Calculated properties

| Formula | Symmetry | System | lab value | Functional | Remark | Calculated bandgap energy [eV] |
|---|---|---|---|---|---|---|
| In3NAs2 | Imm2 | - | - | HSE | - | 0.00 |
| Cd$_2$Zn$_3$Se$_4$Te | R3m, rhombohedral | keeping the Mg$_2$Zn$_3$Se$_4$Te lattice | - | r2SCANh | - | 0.92 |
| CuScO$_2$ | C2/m, monoclinic | - | CuScO2 (phase not stated): optical gap 3.3 eV | HSEsol | - | 3.58 |
| NaAlPH | P6$_3$mc, hexagonal | pressure: 10 GPa | - | HSE | - | 2.73 |
| HfP$_2$O$_6$F$_2$ | P$\bar{3}$m1, trigonal | - | - | GGA-PBEsol | - | 4.95 |
| Zr$_3$TiSe$_2$Te$_6$ | P2/m, monoclinic | ε$_{biax}$ = +1% in the (001) plane | - | HSE06+D3(BJ) | - | 0.00 |
| ZrAs$_2$O$_6$F$_2$ | P$\bar{3}$m1, trigonal | - | - | r2SCAN0 | - | 7.05 |
| MoBr$_3$ | R$\bar{3}$c, rhombohedral | - | - | PBE0 | not the ground state | 2.86 |
| HfGeSe4 | I41/a | +2.4% uniaxial strain along [100] | - | SCAN+rVV10 | - | 0.00 |
| ordered LuTe$_{0.5}$S$_{0.5}$ | R3m, rhombohedral | - | - | DFT-LDA | - | 0.00 |
| HfS$_2$ | R$\bar{3}$m, rhombohedral | - | HfS2 (P-3m1): band gap 1.9 eV | r2SCAN+D3(BJ) | - | 1.28 |
| NaBaAgSnTeS$_3$ | P1, triclinic | - | - | HSE | - | 2.19 |